Calculated properties

When RbLiCuAs (P2<sub>1</sub>/m) is calculated with DFT (r2SCAN), the bulk modulus B is 25 GPa.
We ran hybrid DFT (HSE06) on a Cr dopant on a W site (Cr<sub>W</sub>) in TaWMo<sub>3</sub>N<sub>5</sub> (P3m1) (1 out of 4) (remark: doubtful) and found that its net spin magnetisation per cell is 2.21 μ_B.
We ran DFT (LDA) on a neutral Cu vacancy in a sheet of CuSO4 (24-atom cell) and found that its conduction band minimum below the vacuum level is 7.55 eV.
When K<sub>2</sub>AuAgO<sub>4</sub> (Amm2) is calculated with DFT (r2SCAN), the mean atomic volume is 18.9 A^3/atom.
We ran BEEF-vdW on ZrCuGe (P4/nmm) (remark: doubtful: it includes the strain energy of another functional's geometry) and found that its ΔH<sub>f</sub> is -0.55 eV per atom.
When the (11-20) surface of ScZnIn (P63mc) (6.7 Å film) is calculated with HISS (remark: doubtful: it includes the strain energy of another functional's geometry), the E<sub>surf</sub> is 1.38 J/m^2.
As measured, BaMoO4 (I41/a) has an optical gap of 4.5 eV (scheelite, powder, ball-milled 5 h at 500 rpm, crystallite size 24 nm, UV-Vis absorption). We ran GW (G0W0@r²SCAN) on scheelite-type BaMoO<sub>4</sub> and found that its calculated minimum direct energy gap is 6.652 eV.
We ran DFT (r2SCAN) on Hf<sub>2</sub>Ni<sub>2</sub>AlSb (I-42d) and found that its ΔH<sub>f</sub> is -0.71 eV per atom.
We ran SevenNet-l3i5+D3(BJ) (machine-learned potential) on Sc2HfO5 (Cmcm) and found that its ΔH<sub>f</sub> is -3.61 eV per atom.
Experimentally, undoped SrTiO3 (Pm-3m) has a band gap of 3.2 eV (bulk). When a neutral Ti-on-Sr antisite in cubic SrTiO3 (Pm-3m) (40-atom cell) is calculated with SCAN+rVV10 (remark: doubtful: the cell's symmetry or starting geometry may have kept it from a lower structure), the calculated largest gap near E<sub>F</sub> is 1.797 eV and the calculated highest occupied to lowest unoccupied eigenvalue gap is 0.317 eV.
We ran DFT-PBEsol on IrRhCoAl<sub>3</sub> (P4mm) and found that its single-crystal elastic constant C13 is 144.7 GPa, its single-crystal elastic constant C33 is 365.4 GPa, its single-crystal elastic constant C44 is 135.0 GPa, its maximum site-projected spin moment is 0.303 μ_B, its VRH Poisson's ratio is 0.262 and its polycrystalline longitudinal sound velocity is 6.305 km/s.
We ran DFT (LDA) on Sn substituting for P (site 1 of 8) in Ga5Al3P8 (Pm) (1 in 16) (remark: doubtful: the moment doesn't fit the electron count, so bands are partly filled on this k-mesh) and found that its net spin magnetisation per cell is 0.556 μ_B and its maximum site-projected spin moment is 0.132 μ_B.
We ran rVV10 on a neutral Ge monovacancy (V<sub>Ge</sub>) (site 2 of 2) in rhombohedral Ge<sub>4</sub>Sb<sub>2</sub>Te<sub>7</sub> (52-atom simulation cell, with respect to the elemental phases) (remark: doubtful) and found that its defect formation energy is 0.54 eV.
When Sr substituting for Sc in Sc2IrO6 (P42/mnm) (1 in 8) is calculated with MS-PBEl (remark: doubtful: it includes the strain energy of another functional's geometry), the substitutional energy is 4.12 eV.
When a neutral V vacancy (14-fold site) in V5B2Ge (I4/mcm) (32-atom cell) is calculated with DFT (r2SCAN), the mean outward relaxation of the nearest neighbours around the defect is -0.025 angstrom and the largest host-atom relaxation distance is 0.101 angstrom.
We ran rev-vdW-DF2 on a Mo dopant on a Nb site (Mo<sub>Nb</sub>) (3-fold site) in Nb<sub>4</sub>AlC<sub>3</sub> (P6<sub>3</sub>/mmc) (4.17% Mo-doped) and found that its density of states N(E) averaged over approximately E<sub>F</sub> ± 0.4 eV is 0.322 states/eV per atom.